Relaxed structures from a DFT study of N on O's site near the interface of amorphous Al2O3 on amorphous InGa3Zn2O8

They can include metastable forms and reference structures, such as a clean host or a free molecule. Learned potentials proposed many of the starting structures, and made any amorphous part.

A periodic cell (Al52Ga30In10NO157Zn20, charge +2, net moment 1 μB), relaxed in r2SCAN:
270
Lattice="11 0 0 0 11 0 0 0 25.3497" pbc="T T T"
Ga 8.3 3.915 0.238
O 7.828 9.377 0.204
O 0.261 9.912 0.28
In 2.491 3.915 0.425
O 5.553 7.199 0.626
Zn 7.444 0.3 0.661
Zn 3.561 0.673 0.692
Ga 9.558 9.115 0.907
Ga 5.516 5.251 0.958
Ga 3.458 7.369 0.991
O 3.663 5.483 1.136
O 8.929 5.491 1.066
O 5.786 3.206 1.188
In 10.974 6.213 1.221
O 1.521 7.737 1.175
O 8.977 2.837 1.58
O 0.347 1.009 1.744
O 2.975 2.296 1.667
Zn 10.923 2.886 1.668
O 3.308 10.069 1.718
Zn 1.447 9.693 1.885
O 8.962 10.553 2.139
O 6.259 0.352 2.23
O 0.766 4.485 2.294
O 9.85 7.811 2.292
Ga 6.03 2.114 2.607
Zn 8.273 6.425 2.679
O 6.008 5.538 2.784
O 3.962 7.811 2.802
Ga 10.28 0.394 3.132
O 7.24 8.007 3.1
Zn 8.724 3.679 3.249
Ga 5.628 7.283 3.439
Ga 3.893 9.846 3.441
Ga 2.831 2.02 3.45
In 7.31 10.015 3.508
O 0.387 9.861 3.575
O 4.645 2.592 3.846
O 7.272 2.503 3.928
Zn 4.766 4.628 3.91
O 0.914 6.745 3.863
Ga 10.682 8.108 3.929
Ga 1.228 4.83 4.047
O 2.933 0.347 4.116
O 10.006 1.897 4.241
O 8.758 5.278 4.212
Zn 2.764 7.132 4.32
O 5.437 9.724 4.46
O 1.725 2.931 4.564
O 3.069 5.211 4.601
O 2.97 8.899 5.039
O 8.699 10.71 4.964
Zn 1.623 10.347 5.071
Ga 8.32 1.548 5.158
O 5.201 7.156 5.268
Ga 5.519 2.5 5.52
O 5.943 4.305 5.624
O 10.072 8.115 5.624
O 0.506 4.727 5.799
Zn 10.773 2.882 5.854
O 6.645 1.143 6.039
Ga 4.597 8.809 5.993
In 7.905 5.025 6.107
O 8.764 2.89 6.459
In 2.448 3.888 6.453
Zn 10.878 6.469 6.537
Zn 4.888 5.794 6.599
O 4.08 2.424 6.705
In 9.256 9.675 6.775
O 0.805 10.432 6.754
O 4.471 10.439 7.097
O 7.2 9.291 7.281
Ga 6.267 10.86 7.316
O 1.051 2.439 7.43
O 9.278 5.83 7.36
O 1.482 7.226 7.384
Zn 1.98 0.68 7.639
O 3.492 5.119 7.7
O 6.5 5.89 7.752
O 4.374 7.966 7.813
Ga 1.047 8.9 7.828
O 9.252 0.343 8.198
Ga 4.579 2.087 8.437
In 8.243 2.212 8.421
O 10.303 8.803 8.427
O 6.237 1.228 8.645
Zn 2.864 6.648 8.687
In 6.397 7.846 8.773
Ga 4.033 9.579 8.755
O 2.234 9.765 8.971
O 3.098 1.299 9.129
Zn 9.163 5.2 9.117
Ga 0.624 2.682 9.234
Ga 5.982 4.92 9.271
O 9.915 3.278 9.351
O 7.555 3.983 9.52
O 4.836 3.491 9.59
O 5.61 9.697 9.677
Ga 9.793 0.111 9.99
O 1.755 3.947 9.975
O 5.167 6.386 10.045
O 8 7.413 9.962
Ga 9.73 7.99 9.951
O 0.433 1.083 10.298
O 10.248 6.267 10.378
Zn 2.323 0.157 10.532
Zn 6.398 0.309 10.524
O 8.299 1.164 10.543
O 2.133 7.061 10.543
Ga 3.412 3.563 10.736
O 9.968 9.55 10.979
In 0.928 5.443 11.217
In 8.831 3.051 11.324
O 3.175 9.823 11.586
Ga 4.677 6.468 11.849
Zn 8.046 6.578 11.768
Ga 2.285 8.294 11.946
O 3.657 4.925 11.971
O 5.477 0.817 12.1
O 10.771 3.427 12.069
O 2.454 1.315 12.215
N 3.264 2.402 12.242
O 8.198 4.734 12.262
Ga 0.564 1.723 12.427
O 6.274 7.049 12.472
O 10.327 0.481 12.935
Ga 10.018 9.462 12.923
O 3.624 7.503 12.973
O 8.639 8.105 12.993
O 0.702 8.411 13.022
Zn 4.463 10.246 12.991
O 0.635 5.623 13.259
Ga 6.239 1.821 13.4
O 8.105 2.15 13.578
O 5.983 3.634 13.612
Zn 4.007 3.854 13.594
Ga 6.91 8.249 13.705
Al 0.065 4.079 13.926
Al 7.775 4.111 13.858
O 6.301 9.983 13.895
O 1.039 2.596 13.973
Al 0.712 7.087 14.246
Ga 9.381 0.87 14.669
O 9.454 4.13 14.694
O 3.449 9.425 14.661
O 9.611 9.97 14.7
O 7.43 5.597 14.843
Al 3.793 7.583 14.851
O 4.175 5.704 14.984
O 5.427 1.352 15.086
O 2.114 6.88 15.234
O 5.78 7.599 15.16
O 10.36 7.184 15.346
O 3.23 3.391 15.418
Al 6.291 10.833 15.448
Al 5.808 5.756 15.637
Al 2.288 10.262 15.617
Al 1.439 2.503 15.701
O 0.86 4.314 15.7
Al 2.554 5.143 15.741
Al 8.82 6.357 15.704
O 7.897 0.398 15.926
O 2.262 0.957 15.917
O 10.433 1.898 15.95
Al 9.974 8.865 16.032
Al 4.729 2.687 16.117
O 8.286 8.065 16.142
O 0.753 9.495 16.081
Al 9.673 3.502 16.432
O 5.765 4.088 16.471
O 5.685 9.721 16.644
Al 6.628 8.138 16.762
O 8.032 2.849 17.038
O 8.94 5.146 17.014
O 3.962 7.684 17.039
O 6.593 6.308 17.265
Al 7.241 4.412 17.415
O 2.881 10.172 17.396
Al 7.939 1.17 17.517
O 2.574 5.245 17.519
O 4.338 1.909 17.626
Al 4.327 9.265 17.645
O 1.568 2.56 17.681
Al 1.092 9.553 17.83
Al 2.693 1.067 17.852
Al 2.816 6.878 18.107
O 10.217 9.083 18.116
O 10.37 3.467 18.176
Al 1.213 4.314 18.3
O 6.551 0.537 18.398
O 9.41 0.796 18.439
Al 10.96 1.783 18.447
O 1.435 7.937 18.352
O 0.967 0.194 18.518
O 6.855 8.481 18.521
O 0.156 5.727 18.563
Al 9.497 5.038 18.941
Al 7.267 6.766 18.983
Al 10.758 7.399 19.017
O 7.519 4.736 19.14
O 9.013 6.838 19.13
Al 5.168 1.503 19.2
Al 9.519 10.269 19.342
O 4.624 9.324 19.413
O 3.387 0.881 19.597
Al 6.448 9.955 19.572
O 3.518 6.734 19.717
O 1.927 4.229 20.023
O 0.53 1.894 20.172
O 6.018 2.792 20.176
O 6 6.386 20.167
O 8.067 10.203 20.265
Al 1.064 0.166 20.439
Al 6.18 4.606 20.548
O 5.608 0.347 20.618
Al 4.904 7.752 20.562
O 2.155 9.737 20.556
O 9.852 4.691 20.665
O 0.188 7.468 20.732
O 10.542 10.298 20.738
Al 3.831 10.481 20.701
Al 2.995 5.449 20.797
Al 1.355 3.009 21.202
O 6.273 8.792 21.221
O 4.41 4.536 21.358
Al 1.754 8.156 21.518
Al 6.631 1.658 21.551
Al 0.109 5.787 21.566
O 3.667 8.25 21.807
O 8.312 2.339 21.937
O 1.883 6.257 21.901
Al 7.656 9.63 21.902
O 7.234 4.842 22.036
Al 8.9 4.182 22.082
O 1.046 0.437 22.238
O 2.731 2.433 22.219
O 0.502 3.982 22.372
O 3.915 10.923 22.511
Al 10.675 10.209 22.573
Al 4.177 3.352 22.653
O 9.139 9.067 22.708
O 7.042 0.121 22.754
O 9.838 5.952 22.83
O 5.655 2.407 22.857
Al 2.501 0.836 23.047
O 0.876 8.859 23.021
O 5.056 6.42 23.267
Al 6.612 5.771 23.412
Al 4.241 7.916 23.433
Al 9.311 7.463 23.531
Al 5.399 10.831 23.519
Al 8.728 1.718 23.56
O 10.035 0.541 23.89
O 9.307 3.578 23.898
Al 0.079 3.986 24.049
O 7.612 7.143 23.957
O 5.476 9.126 24.008
O 4.069 3.473 24.415
O 2.945 8.04 24.607
O 2.129 0.552 24.703
Al 5.719 2.58 24.765
O 6.668 4.618 24.809
Al 1.116 8.415 24.769
O 7.542 1.94 24.871
O 5.17 0.832 24.951
O 0.943 5.192 24.972
O 10.325 7.725 24.965
Al 6.627 8.211 25.016
O 0.57 2.623 25.068
Al 0.432 0.767 25.242

A periodic cell (Al52Ga30In10NO157Zn20, charge +2, net moment 1 μB), relaxed in r2SCAN:
270
Lattice="11 0 0 0 11 0 0 0 25.3497" pbc="T T T"
Ga 8.309 3.921 0.236
O 7.853 9.389 0.193
O 0.281 9.918 0.276
In 2.499 3.917 0.441
Zn 7.516 0.324 0.647
O 5.553 7.203 0.592
Zn 3.576 0.684 0.699
Ga 5.527 5.26 0.95
Ga 9.582 9.114 0.899
Ga 3.466 7.372 0.98
O 3.675 5.488 1.135
O 8.958 5.493 1.05
O 5.808 3.224 1.182
In 0.001 6.215 1.22
O 1.536 7.747 1.167
O 8.983 2.84 1.58
O 2.995 2.301 1.676
Zn 10.929 2.875 1.696
O 3.315 10.069 1.699
O 0.367 1 1.767
Zn 1.454 9.71 1.894
O 9.004 10.567 2.104
O 6.297 0.376 2.181
O 0.797 4.479 2.281
O 9.882 7.814 2.287
Ga 6.058 2.123 2.594
Zn 8.299 6.423 2.662
O 6.036 5.556 2.763
O 3.978 7.808 2.779
O 7.274 8.016 3.018
Ga 10.3 0.373 3.164
Zn 8.731 3.686 3.248
Ga 5.661 7.316 3.403
Ga 3.897 9.844 3.42
In 7.339 10.024 3.437
Ga 2.858 2.019 3.462
O 0.421 9.852 3.606
O 4.676 2.588 3.836
O 0.964 6.746 3.822
O 7.296 2.499 3.926
Zn 4.806 4.63 3.89
Ga 10.724 8.094 3.92
Ga 1.275 4.839 4.027
O 2.937 0.337 4.108
O 10.037 1.907 4.244
O 8.786 5.29 4.2
Zn 2.803 7.143 4.298
O 5.479 9.684 4.349
O 1.756 2.953 4.56
O 3.114 5.226 4.601
O 8.745 10.707 4.882
O 3.025 8.895 5.036
Zn 1.683 10.333 5.13
Ga 8.361 1.55 5.164
O 5.279 7.164 5.236
Ga 5.574 2.498 5.502
O 5.972 4.317 5.592
O 10.082 8.05 5.607
Zn 10.792 2.933 5.819
O 0.535 4.755 5.77
O 6.712 1.153 6.044
Ga 4.699 8.822 5.953
In 7.904 5.05 6.085
O 8.796 2.932 6.446
In 2.487 3.923 6.45
Zn 4.881 5.815 6.542
Zn 10.855 6.419 6.557
O 4.124 2.497 6.671
In 9.222 9.605 6.681
O 0.751 10.347 6.764
O 4.64 10.45 6.939
O 7.19 9.187 7.195
Ga 6.417 10.846 7.347
O 1.066 2.543 7.432
O 9.238 5.841 7.384
O 1.373 7.166 7.514
O 3.52 5.171 7.707
O 6.451 5.891 7.75
Zn 1.627 0.692 7.799
O 4.339 8.042 7.783
Ga 0.987 8.858 7.902
O 8.939 0.303 8.014
Ga 4.552 1.995 8.364
In 8.19 2.278 8.397
O 10.221 8.966 8.515
O 6.244 1.256 8.627
Ga 4.005 9.806 8.606
Zn 2.921 6.747 8.702
In 6.302 7.856 8.753
O 3.297 0.791 8.872
O 2.232 9.499 9.096
Ga 0.516 2.738 9.217
Ga 5.832 4.881 9.195
Zn 8.969 5.284 9.157
O 9.834 3.353 9.401
O 7.428 3.99 9.515
O 0.382 0.885 9.631
O 4.704 3.404 9.556
O 5.601 9.755 9.591
Ga 9.722 10.992 9.725
O 7.924 7.362 9.932
O 1.704 3.92 10.027
O 5.047 6.356 10.013
Ga 9.633 8.017 9.982
Zn 2.269 0.002 10.443
O 10.174 6.304 10.396
Zn 6.404 0.323 10.495
O 8.33 1.142 10.457
O 2.166 6.989 10.644
Ga 3.38 3.634 10.766
O 9.855 9.584 10.991
In 0.831 5.45 11.214
In 8.796 2.989 11.353
N 2.119 1.493 11.633
O 3.101 9.867 11.749
Ga 4.622 6.506 11.816
Zn 7.996 6.549 11.768
O 3.107 2.305 12.044
O 3.727 4.877 12.037
Ga 2.264 8.289 11.989
O 5.517 0.81 12.106
O 10.707 3.407 12.145
O 8.169 4.707 12.26
O 6.228 7.072 12.443
Ga 0.529 1.733 12.59
Ga 9.969 9.464 12.92
O 10.266 0.5 12.969
O 3.602 7.48 13.019
O 8.612 8.076 13.002
O 0.659 8.409 13.034
Zn 4.5 10.249 13.003
O 0.634 5.621 13.276
Ga 6.232 1.819 13.415
O 8.093 2.16 13.595
O 5.985 3.63 13.654
Zn 4.109 4.115 13.738
Ga 6.888 8.235 13.706
Al 7.78 4.113 13.874
O 6.3 9.976 13.918
O 1.11 2.648 14.027
Al 0.064 4.09 13.959
Al 0.703 7.09 14.255
Ga 9.356 0.857 14.7
O 9.453 4.146 14.72
O 3.458 9.424 14.712
O 9.597 9.955 14.712
O 7.426 5.606 14.854
Al 3.789 7.602 14.893
O 4.184 5.724 15.045
O 5.421 1.352 15.102
O 5.789 7.605 15.184
O 2.106 6.876 15.251
O 3.247 3.418 15.43
O 10.364 7.179 15.367
Al 6.283 10.833 15.466
Al 2.291 10.266 15.649
Al 5.827 5.78 15.691
Al 8.825 6.354 15.719
Al 1.446 2.515 15.753
O 0.849 4.324 15.757
Al 2.529 5.158 15.79
O 7.889 0.399 15.946
O 2.269 0.965 15.936
O 10.433 1.905 15.95
Al 9.981 8.861 16.046
Al 4.734 2.689 16.139
O 0.75 9.506 16.105
O 8.3 8.06 16.171
Al 9.678 3.507 16.454
O 5.772 4.095 16.497
O 5.688 9.722 16.666
Al 6.648 8.155 16.786
O 8.936 5.147 17.034
O 8.036 2.846 17.054
O 3.957 7.687 17.052
O 6.599 6.321 17.294
Al 7.249 4.404 17.444
O 2.882 10.177 17.423
Al 7.938 1.171 17.54
O 4.337 1.914 17.646
O 2.58 5.252 17.557
O 1.574 2.567 17.703
Al 4.329 9.268 17.664
Al 2.696 1.067 17.881
Al 1.091 9.559 17.857
Al 2.822 6.887 18.139
O 10.223 9.087 18.141
O 10.372 3.468 18.195
Al 1.209 4.322 18.325
O 6.549 0.539 18.412
O 1.438 7.94 18.366
O 0.97 0.207 18.532
O 9.414 0.798 18.452
Al 10.96 1.788 18.477
O 6.873 8.493 18.541
O 0.153 5.734 18.569
Al 9.499 5.045 18.962
Al 7.276 6.778 19.006
Al 10.762 7.403 19.035
Al 5.169 1.503 19.221
O 7.531 4.736 19.161
O 9.019 6.842 19.154
O 4.633 9.323 19.426
Al 9.522 10.274 19.362
O 3.39 0.879 19.618
Al 6.452 9.959 19.593
O 3.527 6.743 19.743
O 1.927 4.241 20.042
O 0.536 1.903 20.191
O 6.027 2.794 20.181
O 6.005 6.388 20.176
O 8.071 10.219 20.283
Al 1.071 0.175 20.456
O 5.612 0.348 20.633
Al 6.186 4.608 20.562
Al 4.917 7.752 20.589
O 2.151 9.739 20.554
O 9.871 4.692 20.677
O 0.198 7.469 20.746
Al 3.832 10.467 20.723
Al 3.003 5.455 20.817
O 10.547 10.311 20.753
Al 1.363 3.017 21.221
O 6.289 8.795 21.232
O 4.417 4.534 21.36
Al 1.76 8.166 21.53
Al 6.644 1.663 21.56
Al 0.125 5.791 21.586
O 3.676 8.291 21.811
O 8.325 2.348 21.935
O 1.898 6.272 21.919
Al 7.665 9.64 21.92
O 7.244 4.85 22.039
Al 8.911 4.196 22.093
O 1.058 0.446 22.25
O 2.74 2.441 22.229
O 0.52 3.995 22.389
O 3.921 10.933 22.521
Al 10.683 10.221 22.589
Al 4.186 3.358 22.661
O 9.151 9.077 22.716
O 7.052 0.133 22.762
O 9.84 5.959 22.833
O 5.667 2.419 22.857
O 0.887 8.871 23.024
Al 2.512 0.847 23.061
O 5.072 6.448 23.21
Al 6.621 5.79 23.408
Al 4.258 7.938 23.434
Al 9.321 7.471 23.535
Al 5.407 10.849 23.527
Al 8.746 1.734 23.558
O 10.044 0.551 23.898
O 9.323 3.585 23.897
O 7.621 7.158 23.955
O 5.491 9.145 24.011
Al 0.093 3.987 24.065
O 4.08 3.492 24.419
O 2.957 8.045 24.598
O 2.139 0.568 24.714
Al 5.729 2.594 24.766
O 6.679 4.635 24.8
Al 1.132 8.425 24.771
O 5.168 0.857 24.945
O 7.556 1.96 24.862
O 0.964 5.199 24.969
O 10.342 7.73 24.961
Al 6.643 8.229 25.018
O 0.572 2.626 25.088
Al 0.445 0.773 25.261

A periodic cell (Al52Ga30In10NO157Zn20, charge +2, net moment 1 μB), relaxed in r2SCAN:
270
Lattice="11 0 0 0 11 0 0 0 25.3497" pbc="T T T"
Ga 8.303 3.912 0.245
O 7.83 9.375 0.205
O 0.263 9.91 0.281
In 2.494 3.912 0.431
O 5.552 7.197 0.628
Zn 7.457 0.303 0.667
Zn 3.569 0.661 0.695
Ga 9.559 9.11 0.908
Ga 5.516 5.251 0.966
Ga 3.458 7.368 0.997
O 3.663 5.481 1.14
O 8.931 5.488 1.072
O 5.789 3.205 1.196
In 10.976 6.208 1.225
O 1.521 7.735 1.177
O 8.982 2.831 1.584
O 2.983 2.288 1.665
Zn 10.925 2.88 1.674
O 3.308 10.054 1.715
O 0.349 1.002 1.753
Zn 1.444 9.692 1.89
O 8.959 10.552 2.133
O 6.254 0.347 2.225
O 0.773 4.477 2.293
O 9.847 7.805 2.292
Ga 6.026 2.107 2.614
Zn 8.272 6.415 2.688
O 6.001 5.534 2.794
O 3.958 7.801 2.812
Ga 10.272 0.386 3.138
O 7.237 7.996 3.11
Zn 8.727 3.661 3.259
Ga 2.829 2.006 3.446
Ga 3.884 9.827 3.442
Ga 5.624 7.277 3.458
In 7.298 10.008 3.5
O 0.381 9.851 3.577
O 7.271 2.489 3.93
O 4.641 2.574 3.857
Zn 4.763 4.611 3.915
O 0.912 6.731 3.861
Ga 10.682 8.097 3.929
Ga 1.229 4.817 4.049
O 2.927 0.332 4.109
O 9.997 1.89 4.248
O 8.748 5.263 4.22
Zn 2.758 7.121 4.332
O 5.428 9.706 4.458
O 1.725 2.918 4.56
O 3.067 5.199 4.612
O 8.693 10.699 4.946
O 2.957 8.891 5.05
Zn 1.618 10.351 5.075
Ga 8.307 1.533 5.167
O 5.189 7.147 5.284
Ga 5.5 2.474 5.54
O 5.926 4.28 5.629
O 10.058 8.087 5.619
O 0.497 4.707 5.797
Zn 10.756 2.868 5.86
O 6.633 1.117 6.042
Ga 4.585 8.804 6.005
In 7.887 4.999 6.111
O 8.749 2.876 6.469
In 2.441 3.858 6.453
Zn 10.849 6.436 6.535
Zn 4.866 5.772 6.599
O 4.071 2.402 6.734
O 0.749 10.418 6.73
In 9.231 9.653 6.751
O 4.463 10.422 7.113
O 7.176 9.257 7.255
Ga 6.26 10.838 7.334
O 1.041 2.419 7.423
O 9.253 5.808 7.371
O 1.454 7.198 7.379
Zn 1.932 0.64 7.68
O 3.48 5.086 7.713
O 6.473 5.855 7.759
O 4.345 7.948 7.827
Ga 1.014 8.877 7.789
O 9.186 0.319 8.161
In 8.22 2.204 8.438
O 10.277 8.804 8.422
Ga 4.55 2.051 8.471
O 6.219 1.212 8.653
Zn 2.845 6.629 8.675
In 6.382 7.817 8.755
Ga 4.015 9.561 8.778
O 2.205 9.775 8.904
Zn 9.111 5.178 9.131
O 3.064 1.29 9.177
Ga 0.608 2.655 9.224
Ga 5.949 4.882 9.278
O 9.905 3.265 9.373
O 7.526 3.957 9.527
O 4.809 3.446 9.648
O 5.62 9.676 9.655
Ga 9.779 0.064 9.932
Ga 9.705 7.972 9.938
O 1.748 3.886 10.02
O 5.14 6.362 10.034
O 7.976 7.389 9.962
O 0.422 1.014 10.184
O 10.227 6.253 10.361
Zn 2.227 0.12 10.535
Zn 6.418 0.265 10.521
O 8.311 1.129 10.529
O 2.124 6.992 10.541
Ga 3.389 3.555 10.783
O 9.962 9.53 10.963
In 0.873 5.4 11.209
In 8.881 2.976 11.371
O 3.162 9.757 11.454
Ga 4.663 6.479 11.822
Zn 8.041 6.562 11.781
Ga 2.263 8.257 11.918
O 3.688 4.889 12.003
O 5.521 0.832 12.074
O 10.831 3.364 12.079
O 3.324 2.346 12.223
O 8.271 4.716 12.25
N 2.641 1.191 12.397
Ga 0.682 1.651 12.457
O 6.262 7.02 12.477
O 10.351 0.478 12.923
Ga 10.008 9.462 12.907
O 3.598 7.481 12.957
O 8.611 8.126 12.974
O 0.693 8.394 13.002
Zn 4.234 10.517 12.96
O 0.635 5.603 13.256
Ga 6.271 1.819 13.381
O 8.139 2.139 13.55
O 6.044 3.64 13.595
Ga 6.864 8.309 13.644
Zn 4.146 4.067 13.678
Al 0.092 4.045 13.918
Al 7.82 4.124 13.85
O 6.287 10.027 13.875
O 1.086 2.575 13.994
Al 0.716 7.075 14.23
O 3.425 9.455 14.617
Ga 9.404 0.868 14.662
O 9.482 4.096 14.689
O 9.627 9.972 14.69
O 7.464 5.612 14.835
Al 3.801 7.617 14.823
O 4.206 5.729 14.982
O 5.445 1.378 15.07
O 5.796 7.628 15.149
O 2.129 6.883 15.215
O 10.373 7.194 15.338
O 3.271 3.416 15.391
Al 6.298 10.847 15.424
Al 5.846 5.797 15.639
Al 2.298 10.279 15.626
Al 1.466 2.51 15.718
O 0.886 4.313 15.694
Al 2.561 5.157 15.744
Al 8.829 6.388 15.719
O 7.907 0.408 15.916
O 2.298 0.973 15.936
O 10.455 1.893 15.96
Al 9.996 8.878 16.027
Al 4.754 2.7 16.113
O 0.763 9.516 16.091
O 8.317 8.088 16.171
Al 9.687 3.5 16.431
O 5.787 4.112 16.455
O 5.691 9.744 16.636
Al 6.651 8.174 16.752
O 8.044 2.852 17.038
O 8.956 5.15 17.004
O 3.97 7.698 17.03
O 6.617 6.334 17.254
Al 7.26 4.417 17.408
O 2.897 10.177 17.399
Al 7.952 1.17 17.512
O 2.586 5.257 17.518
O 4.361 1.931 17.626
Al 4.346 9.274 17.649
O 1.59 2.575 17.685
Al 1.107 9.563 17.84
Al 2.716 1.079 17.857
Al 2.833 6.89 18.108
O 10.238 9.093 18.13
O 10.386 3.474 18.174
Al 1.225 4.324 18.306
O 6.566 0.544 18.401
O 9.423 0.8 18.439
Al 10.973 1.789 18.445
O 1.45 7.944 18.351
O 0.986 0.207 18.521
O 6.859 8.499 18.518
O 0.166 5.737 18.561
Al 9.507 5.048 18.939
Al 7.277 6.783 18.977
Al 10.77 7.409 19.017
O 7.528 4.748 19.132
O 9.023 6.848 19.125
Al 5.189 1.515 19.201
Al 9.53 10.276 19.347
O 4.633 9.333 19.417
O 3.41 0.894 19.593
Al 6.459 9.967 19.577
O 3.531 6.741 19.718
O 1.935 4.239 20.027
O 0.54 1.903 20.172
O 6.034 2.803 20.178
O 6.012 6.397 20.162
O 8.077 10.209 20.27
Al 1.069 0.176 20.445
Al 6.192 4.617 20.547
O 5.621 0.358 20.621
Al 4.914 7.76 20.566
O 2.165 9.75 20.558
O 9.861 4.699 20.662
O 0.199 7.476 20.733
O 10.55 10.306 20.744
Al 3.842 10.494 20.702
Al 3.005 5.459 20.8
Al 1.362 3.018 21.206
O 6.282 8.801 21.224
O 4.42 4.543 21.358
Al 1.762 8.165 21.522
Al 6.641 1.668 21.556
Al 0.117 5.795 21.567
O 3.673 8.254 21.81
O 8.323 2.346 21.941
O 1.89 6.263 21.903
Al 7.665 9.637 21.907
O 7.243 4.849 22.036
Al 8.912 4.193 22.085
O 1.053 0.447 22.242
O 2.738 2.441 22.222
O 0.503 3.986 22.375
O 3.923 10.931 22.51
Al 10.682 10.216 22.579
Al 4.186 3.36 22.655
O 9.146 9.071 22.712
O 7.05 0.126 22.759
O 9.839 5.957 22.825
O 5.664 2.417 22.86
O 0.884 8.866 23.023
Al 2.509 0.843 23.052
O 5.063 6.422 23.264
Al 6.617 5.77 23.417
Al 4.244 7.916 23.437
Al 9.313 7.465 23.533
Al 5.405 10.833 23.521
Al 8.734 1.724 23.564
O 10.04 0.544 23.894
O 9.314 3.583 23.904
O 7.616 7.143 23.961
O 5.478 9.128 24.011
Al 0.086 3.982 24.054
O 4.073 3.477 24.418
O 2.946 8.036 24.609
O 2.134 0.55 24.706
Al 5.723 2.584 24.77
O 6.67 4.617 24.814
Al 1.119 8.414 24.772
O 5.173 0.837 24.95
O 7.547 1.944 24.875
O 0.947 5.19 24.975
O 10.329 7.722 24.965
Al 6.628 8.21 25.02
O 0.576 2.619 25.073
Al 0.437 0.764 25.248
